DFT results

free-standing (101) slab of polar orthorhombic (Pca21) HfO2 with 10 cation layers, polar axis c, bare; r2SCAN+rVV10 (remark: not checked against measurements; it may have no barrier to the lower form; only metastable; the k-mesh can miss a band edge); electron affinity from the bulk CBM at the positive polar surface -0.01 eV; bulk-referenced electron affinity (negative polarization face) 3.55 eV
a free-standing (100) film of 7 cation layers cut from tetragonal (P42/nmc) ZrO2, indexed on a 3.6 × 3.6 × 5.2 Å cell, bare; HSE06 on r2SCAN+rVV10 geometries (remark: not checked against measurements; the k-mesh can miss a band edge); bulk-referenced electron affinity (average of the two surfaces) 1.09 eV
a free-standing (001) film of 6 cation layers cut from monoclinic (P21/c) Hf0.5Zr0.5O2, Hf and Zr in alternate planes, with 2 H2O taken up on each face per 27 Å² cell; r2SCAN+rVV10 (remark: not checked against measurements; sensitive to the arrangement of H; the k-mesh can miss a band edge); χ (from bulk CBM, face with higher E_vac) 2.14 eV; electron affinity from the bulk CBM at the surface with the lower vacuum level 1.89 eV